Computed values

- MnCo2Al3 in P4/mmm: PBEsol magnetic moment per atom 0.30 μB/atom
- Fe5Pt2PdNi2 in P4/mmm, (100)-plane biaxial strain: -2.4%: PBEsol+DMFT calculated band-gap energy 0.00 eV
- TiRhAgSn in F-43m: BLYP average volume per atom 18.1 A^3/atom
- HfTiRuNi in P4mm: PET-OMat-S (machine-learned potential) lowest zone-center optical phonon frequency (negative if imaginary) 103.9 cm⁻¹
- Ge2SSe3 in P-1: r²SCAN+D3(BJ) ΔHf -0.20 eV/atom
- Lu2Cu2SrPbS6 in Amm2: MACE-MPA-0 (machine-learned potential) average volume per atom 21.2 A^3/atom
- Co3Cu2In in C2/m: PBEsol+DMFT largest paramagnetic-state d-shell local moment at long times 1.080 μB, instantaneous d-shell moment (maximum over sites) 1.650 μB, quasiparticle mass enhancement 3.276
- ZrFe2Sn in Fm-3m: RPA@r²SCAN ΔHf -0.25 eV/atom
- MgCrRh4Ga2 in P4/mmm: PBEsol ΔHf -0.54 eV/atom
- CdGeMg2O4 in Pmm2: rev-vdW-DF2 (remark: doubtful: the gap is so narrow that the bands may be crossed or inverted) calculated band-gap energy 0.11 eV
- MnPd3Co3Pt in P4mm, lattice parameters set to MnFe3Co3Pt values: PBEsol magnetic moment per atom 1.14 μB/atom
- InGa6Sb4As3 in R3m: PBEsol ΔHf -0.14 eV/atom
- LiHfIrSi in F-43m: HSE06 calculated minimum vertical band gap 3.100 eV
- Nb4AlSn in I422: MS1 ΔHf -0.08 eV/atom
- zinc hexafluorotitanate in Fm-3m, at 8 GPa: GW (G₀W₀@r²SCAN) calculated minimum vertical band gap 8.593 eV
- Fe3Pt in P2/m: AM05 average DOS within approximately ±0.2 eV of the Fermi level 0.774 states/eV per atom, average Fermi velocity 3.445 10⁵ m/s, spin polarization around the Fermi energy -48.37 %, maximum site-projected spin moment 2.685 μB [experiment: Fe3Pt (ordered fcc, Pm-3m): ordered moment = 2.7 μB (for Fe)]
- Ru5Pt4 in I4/mmm, +2% uniaxial strain along [110]: r²SCAN average strain perpendicular to the loading direction -0.566 %
- V6ON5 in I4/mmm, on the lattice of Nb6ON5: rMS-RPBEl magnetic moment per atom 0.41 μB/atom
- MgAg2ZrSe4 in I-4, lattice parameters set to MgAg2TiSe4 values: PET-OMat-S (machine-learned potential) c44 8.55 GPa, polycrystalline Poisson's ratio ν (Hill average) 0.437, longitudinal wave speed cL in a polycrystal 3.646 km/s, transverse sound velocity vt of the polycrystalline aggregate 1.219 km/s, ΘD (elastic) 138.2 K
- Ag4Fe2Sn2Se7S in Pm, at 4 GPa: PBEsol+SOC average DOS within approximately ±0.4 eV of the Fermi level 0.383 states/eV per atom, maximum site-projected spin moment 3.081 μB, largest single-atom μ_orb (magnitude) 0.107 μB
- FeCu12In3 in P4/mmm, +4.5% uniaxial strain along [100], other dimensions held: PBEsol magnetic moment per atom 0.16 μB/atom
- Ta2Cr2AlC3 in P63/mmc, (0001)-plane biaxial strain: +1%, cell clamped out of plane: PBEsol magnetic moment per atom 0.25 μB/atom
- CaScAgTe3 in Cmcm: PBEsol G_Hill 12.86 GPa, Young's modulus (Voigt–Reuss–Hill average) 35.32 GPa, polycrystalline Poisson's ratio ν (Hill average) 0.373, longitudinal wave speed cL in a polycrystal 3.247 km/s, transverse sound velocity vt of the polycrystalline aggregate 1.463 km/s
- Sc3CoCu2 in P4/mmm: MACE-MPA-0 (machine-learned potential) (remark: without LO-TO splitting) top zone-centre optical mode 201 cm⁻¹